{"compound": "a regular Si atom (as a self-trapping site) near the interface of HfO2/SiO2 on Si(001)", "system": "2.4 Å into the amorphous SiO2 from interface 1, the upper (001) face of Si against SiO2, at a site bonded to 4 O, Fermi level at the VBM of Si", "method": "r2SCAN meta-GGA", "remark": "one site in one model; not checked against measurements", "formation energy from the neutral site as built, charge 0 [eV]": 0.00}
{"compound": "regular Si atom (as a self-trapping site) near the interface of amorphous SiO2 on amorphous InGaZnO4 (model 2)", "system": "6.1 Å into the amorphous SiO2 from interface 2, at a site bonded to 4 O, Fermi level at the VBM of amorphous InGaZnO4", "method": "HSE06 hybrid DFT", "remark": "one site in one model; not checked against measurements", "formation energy from the neutral site as built, charge 0 [eV]": 0.00}
{"compound": "a regular Si atom (as a self-trapping site) near the interface of SiO2 on Si(001) (model 2)", "system": "4.9 Å into the amorphous SiO2 from interface 2, at a site bonded to 4 O, Fermi level at the VBM of Si", "method": "HISS", "remark": "one site in one model; not checked against measurements", "formation energy from the neutral site as built, charge 0 [eV]": 0.00}
{"compound": "regular Si atom (as a self-trapping site) near the interface of SiO2 on Si3N4", "system": "0.8 Å into the amorphous SiO2 from interface 2, at a site bonded to 1 N + 3 O, Fermi level at the VBM of amorphous Si3N4", "method": "r2SCAN meta-GGA", "remark": "one site in one model; not checked against measurements", "formation energy from the neutral site as built, charge 0 [eV]": 0.00, "formation energy from the neutral site as built, charge -1 [eV]": 3.88}